Calculated properties

gas-phase reaction AgEt → Ag + Et by a collision-limit estimate on CCSD(T)//PBE0-D3(BJ) (remark: not checked against measurements) → maximum possible log10 k∞ at 200 °C, k∞ in s⁻¹ -1.8, maximum possible log10 k∞ at 300 °C, k∞ in s⁻¹ 1.4, maximum possible log10 k∞ at 400 °C, k∞ in s⁻¹ 3.7
the gas-phase reaction ZrCl3Br → ZrCl3 + Br by a collision-limit estimate on ωB97M(2)//PBE0-D3(BJ) (remark: not checked against measurements) → maximum possible log10 k∞ at 200 °C, k∞ in s⁻¹ -28.3, maximum possible log10 k∞ at 300 °C, k∞ in s⁻¹ -20.5, maximum possible log10 k∞ at 400 °C, k∞ in s⁻¹ -15.0
the gas-phase reaction InMe2(Me-amd) → InMe(Me-amd) + Me, Me-amd: N,N'-dimethylacetamidinato by a collision-limit estimate on r2SCAN-D4//PBE0-D3(BJ) (remark: not checked against measurements) → maximum possible log10 k∞ at 200 °C, k∞ in s⁻¹ -8.6, maximum possible log10 k∞ at 300 °C, k∞ in s⁻¹ -3.9, maximum possible log10 k∞ at 400 °C, k∞ in s⁻¹ -0.5
gas-phase reaction WO(OMe)4 → WO(OMe)3 + OMe by a collision-limit estimate on ωB97M-V//PBE0-D3(BJ) (remark: not checked against measurements) → maximum possible log10 k∞ at 200 °C, k∞ in s⁻¹ -19.3, maximum possible log10 k∞ at 300 °C, k∞ in s⁻¹ -12.5, maximum possible log10 k∞ at 400 °C, k∞ in s⁻¹ -7.8
gas-phase reaction B(OH) → B + OH by a collision-limit estimate on ωB97M-V//PBE0-D3(BJ) (remark: not checked against measurements) → maximum possible log10 k∞ at 200 °C, k∞ in s⁻¹ -57.2, maximum possible log10 k∞ at 300 °C, k∞ in s⁻¹ -44.4, maximum possible log10 k∞ at 400 °C, k∞ in s⁻¹ -35.3
gas-phase reaction BMe3(NMe3) → BMe3 + NMe3 by a collision-limit estimate on ωB97M(2)//PBE0-D3(BJ) (remark: not checked against measurements; at the collision or kT/h limit) → maximum possible log10 k∞ at 300 °C, k∞ in s⁻¹ 13.1
gas-phase reaction Ag(mmp) → Ag + mmp, mmp: 1-methoxy-2-methyl-2-propoxo by a collision-limit estimate on CCSD(T)//PBE0-D3(BJ) (remark: not checked against measurements) → maximum possible log10 k∞ at 200 °C, k∞ in s⁻¹ -7.6, maximum possible log10 k∞ at 300 °C, k∞ in s⁻¹ -3.3, maximum possible log10 k∞ at 400 °C, k∞ in s⁻¹ -0.4
gas-phase reaction Rh(allyl)(C2H4)2 → Rh(allyl)(C2H4) + C2H4 by a collision-limit estimate on PBE0-D3(BJ) (remark: not checked against measurements) → maximum possible log10 k∞ at 200 °C, k∞ in s⁻¹ 4.8, maximum possible log10 k∞ at 300 °C, k∞ in s⁻¹ 7.2, maximum possible log10 k∞ at 400 °C, k∞ in s⁻¹ 8.8